First-principles data

Task: estimate the harmonic transition-state theory on rev-vdW-DF2 result for N(CH3)3 release from AlH3(N(CH3)3)* on Mo(110) precovered with 8.0 Cl per nm², leaving AlH3* and N(CH3)3* (1.12 nm² surface supercell) (remark: this method missed its lab check on clean surfaces' barriers; the layer rearranges into a higher form than its reference, and a lower one may exist; it may split as it lands; the barrier may be too high, as the path starts above the reactants' lowest state; only an estimate, as no saddle converged; may be too fast, as any rise to the separated fragments isn't counted).
Answer: base-10 logarithm of the forward reaction rate constant in s⁻¹ at 200 °C -6.8, base-10 logarithm of the forward reaction rate constant in s⁻¹ at 300 °C -3.1 and base-10 logarithm of the forward reaction rate constant in s⁻¹ at 400 °C -0.4

Task: estimate the harmonic transition-state theory on rev-vdW-DF2 result for the reaction CoCp(CO)2* → Co(CO)2* + (Cp)* on Si-terminated CoSi2(111) precovered with 5.4 CH3 per nm² (1.49 nm² surface supercell) (remark: this method missed its lab check on clean surfaces' barriers; the surface itself rearranges; may be too fast, as any rise to the separated fragments isn't counted; DFT didn't follow the whole path).
Answer: base-10 logarithm of the forward reaction rate constant in s⁻¹ at 200 °C 11.0, base-10 logarithm of the forward reaction rate constant in s⁻¹ at 300 °C 11.6, base-10 logarithm of the forward reaction rate constant in s⁻¹ at 400 °C 12.0 and log10 of the reactive sticking probability at 300 °C, assuming no blocking by the layer 0.0

Q: What does harmonic transition-state theory on r²SCAN+rVV10//rev-vdW-DF2 give for the reaction Ni(tmeda)Cl2* → Ni(CH3N(CH2)CH2CH2N(CH3)CH3)Cl2* + H* on Al-terminated Ni2Al3(10-11) (tmeda: tetramethylethylenediamine) (remark: the same calculation in rev-vdW-DF2 missed its lab check on barriers; may be bound too weakly, as this method favours another spin; it probably has a faster way to split)?
A: The base-10 logarithm of the forward reaction rate constant in s⁻¹ at 200 °C is -0.4, the base-10 logarithm of the forward reaction rate constant in s⁻¹ at 300 °C is 1.9, the base-10 logarithm of the forward reaction rate constant in s⁻¹ at 400 °C is 3.5, the log10 of the reverse reaction rate per site in s⁻¹ at unit coverages and 300 °C is -1.7 and the log₁₀ of the surface reaction probability per collision from the gas phase at 300 °C is 0.0.

Q: What does harmonic transition-state theory on RPBE//rev-vdW-DF2 give for the reaction Co(iPr-amd)2* → Co(CH3CH(CH2)NC(CH3)NCH(CH3)CH3)(iPr-amd)* + H* on Co/Si-terminated CoSi(100) precovered with 14.1 Si per nm² (1.56 nm² cell, iPr-amd: N,N'-diisopropylacetamidinate) (remark: the surface itself rearranges; DFT didn't follow the whole path; may be too fast, as any rise to the separated fragments isn't counted; may be bound too weakly, as this method favours another spin; the reactant is unbound in this method, so this means little)?
A: The base-10 logarithm of the forward reaction rate constant in s⁻¹ at 200 °C is -9.7, the base-10 logarithm of the forward reaction rate constant in s⁻¹ at 300 °C is -5.8 and the base-10 logarithm of the forward reaction rate constant in s⁻¹ at 400 °C is -3.0.

Task: estimate the harmonic transition-state theory on RPBE//rev-vdW-DF2 result for the reaction Ru(CH2CHCHCH2)(PhEt)* + O* → Ru(CH2CHCHCH)(PhEt)* + OH* on Ru(10-15) precovered with 5.9 O per nm² (1.69 nm² cell, PhEt: ethylbenzene) (remark: the layer rearranges into a higher form than its reference, and a lower one may exist; the search may have missed a lower arrangement of the layer; may be too fast, as any rise to the separated fragments isn't counted).
Answer: log10(kf/s⁻¹) at 200 °C, per site at unit coverages -2.9, log10(kf/s⁻¹) at 300 °C, per site at unit coverages -0.2 and log10(kf/s⁻¹) at 400 °C, per site at unit coverages 1.7

Q: What does harmonic transition-state theory on RPBE//rev-vdW-DF2 give for the MoO2Cl2* + H* → MoO2Cl* + HCl* step on Si-terminated MoSi2(112) (tetragonal phase) at 7.3 nm⁻² H precoverage (1.24 nm² surface supercell) (remark: the surface itself rearranges; the layer rearranges into a higher form than its reference, and a lower one may exist; an adsorbed state may be short-lived; it may split as it lands; the barrier may be far too high, as the path may not begin at the reactant's lowest pose; may be too fast, as any rise to the separated fragments isn't counted)?
A: The log10(kf/s⁻¹) at 200 °C, per site at unit coverages is -16.5, the log10(kf/s⁻¹) at 300 °C, per site at unit coverages is -11.2 and the log10(kf/s⁻¹) at 400 °C, per site at unit coverages is -7.4.

Task: estimate the harmonic transition-state theory on rev-vdW-DF2 result for Ir(cyclo[CH2CH2CHCHCH2CHCHCH])(EtCp)* → Ir(EtCp)* + cyclo[CH2CH2CHCHCH2CHCHCH]* on Ir(100) (remark: this method missed its lab check on barriers; an adsorbate's ring lies on the surface, and has nearly left its metal; DFT didn't follow the whole path).
Answer: base-10 logarithm of the forward reaction rate constant in s⁻¹ at 200 °C -1.1, base-10 logarithm of the forward reaction rate constant in s⁻¹ at 300 °C 1.4 and base-10 logarithm of the forward reaction rate constant in s⁻¹ at 400 °C 3.2

Task: estimate the harmonic transition-state theory on RPBE//rev-vdW-DF2 result for SiHCl2* → SiHCl* + Cl* on Si/Ti-terminated Ti5Si3(0001) (remark: the program warned about an electronic state; no saddle was found on the path).
Answer: base-10 logarithm of the forward reaction rate constant in s⁻¹ at 200 °C 11.4, base-10 logarithm of the forward reaction rate constant in s⁻¹ at 300 °C 11.9, base-10 logarithm of the forward reaction rate constant in s⁻¹ at 400 °C 12.3 and log10 of the reverse reaction rate per site in s⁻¹ at unit coverages and 300 °C 2.4